1. Rh3Ni2CuAl6 in C2/m: DFT-HSE06 electronic DOS in a window of about ±0.4 eV centered on the Fermi energy 0.332 states/eV per atom
2. P2S3 in P2_1/c: PBE0-1/3 theoretical band gap 4.58 eV
3. TlGaO2 in Ima2, (010) surface plane, 4.0 Å film: HISS ionization potential 6.35 eV
4. BaAsF in Cmcm, (110) surface plane, 8.5 Å film: r2SCAN+D3(BJ) (remark: doubtful: it includes the strain energy of another functional's geometry) surface energy γ 0.77 J m⁻²
5. ZrNbAlC in P-3m1, Ge substituting for Al, 1 in 8: DFT (LDA) (remark: doubtful: it includes the strain energy of another functional's geometry) energy of substitution -0.60 eV
6. In4Se3S in P3m1, bromine replacing selenium (BrSe) (site 3 of 3), 16.7% Br: vdW-DF-cx theoretical E_gap (HOMO-LUMO) 0.000 eV
7. Sc2SiS in R-3m, (11-20) surface, 3.7 Å film: DFT (LDA) theoretical direct band gap 0.279 eV
8. Pd5Sn in R32, (10-10) surface plane, 6.9 Å film: DFT-HSE06 (remark: doubtful) electronic DOS in a window of about ±0.2 eV centered on the Fermi energy 0.482 states/eV per atom